- tetragonal Ir₈Li₃ZnGe₄ (space group I4/mmm, tetragonal), in the Co₈Li₃ZnGe₄ lattice: HSE06 theoretical band gap 0.00 eV
- CuCo2Al3 (space group I4/mmm), +2.25% shear strain between [100] and [001]: EAM (force field) elastic strain energy 1.371 meV per atom, shear stress τ 1.472 GPa
- rhombohedral SrGa₂PtO₆ (space group R3̄, rhombohedral): PBEsol hole effective mass (harmonic mean over directions) 2.237 m_0, GH 53.82 GPa, VRH-averaged elastic modulus E 139.2 GPa, C11 260.1 GPa, C12 88.95 GPa
- hexagonal W₃VS₈ (space group P6̄m2, hexagonal): BEEF-vdW magnetic moment 0.08 μ_B/atom
- tetragonal V₃Nb₅ (space group P4/mmm, tetragonal), in the V₃Mo₅ lattice: PBEsol n(193 nm) 0.978, k at 193 nm 2.943
- trigonal Mo₂VSnSe₈ (space group P3m1, trigonal): rev-vdW-DF2 heat of formation -0.40 eV atom⁻¹
- SrRhNiBiSb (space group P4/nmm), +2.25% shear strain between [100] and [001]: r2SCAN mean nearest-neighbour (NN) spacing 2.736 Å, shortest bond length from Bi to its first coordination sphere 2.680 Å, maximum first-shell Bi–neighbour separation r_max 2.706 Å
- InGaNSb (space group P3m1): SevenNet-l3i5 (machine-learned potential) (remark: without LO-TO splitting) top zone-centre optical mode 398 cm^-1
- orthorhombic Ga₄AlP₂As₃ (space group Imm2, orthorhombic): vdW-DF3-opt1 hole effective mass (harmonic mean over directions) 0.152 m_0
- tetragonal MgB₂O₄ (space group I4/m, tetragonal): PBEsol+D3(BJ) (remark: doubtful) hole effective mass (harmonic mean over directions) 3.649 m_0
- Ag7Ge (space group Fm-3m), +1% biaxial strain in the (001) plane: vdW-DF2 mean density of states in a window of roughly ±0.2 eV centred on EF 0.284 states/eV per atom
- hexagonal Y₃PdNiCuAl₃ (space group P6̄, hexagonal): SevenNet-0 (machine-learned potential) GH 16.71 GPa, VRH-averaged elastic modulus E 47.13 GPa, C11 113.7 GPa, C12 73.34 GPa, C13 81.54 GPa, C33 90.73 GPa
- tetragonal HfNb₂Cu (space group P4/mmm, tetragonal): PBEsol theoretical density 10.48 g/cm³, mean nearest-neighbour (NN) spacing 2.764 Å, lattice parameter a 2.819 Å, lattice parameter c 8.533 Å, mean Nb-site bond distance (CN = 13) 2.958 Å
- trigonal PdPt₂NiGe₂ (space group P3m1, trigonal): MACE-MPA-0 (machine-learned potential) C44 45.44 GPa, polycrystalline Poisson's ratio ν (Hill average) 0.380, longitudinal acoustic velocity (polycrystalline average) 3.902 km s⁻¹, isotropic aggregate VS 1.715 km s⁻¹, elastic Debye temperature θD 232.4 K
- orthorhombic Sr₃Al₂Ge₂ (space group Immm, orthorhombic), -1.5% (100) biaxial strain: PET-OMAD-S (machine-learned potential) volume 26.9 Å³/atom
- orthorhombic NbPd₂ (space group Immm, orthorhombic), uniaxially strained by +2% along [100]: r²SCAN+D3(BJ)-ATM+SOC mean density of states in a window of roughly ±0.2 eV centred on EF 0.597 states/eV per atom, average Fermi velocity 5.281 10⁵ m/s